Calculations on Sr5Rh2 in C2/c with r²SCAN yield a shear modulus of 14.0 GPa, a Young's modulus (Y) of 35.8 GPa, a Poisson ratio of 0.28, a ρ<sub>calc</sub> of 4.46 g/cm^3, a bulk modulus under hydrostatic loading of 26.8 GPa and an A<sub>U</sub> of 0.38.

With HSE06, we obtain for orthorhombic Y<sub>4</sub>Zn<sub>5</sub>Ge<sub>6</sub> in Cmc2<sub>1</sub>, No. 36 a calculated VBM–CBM gap of 0.00 eV.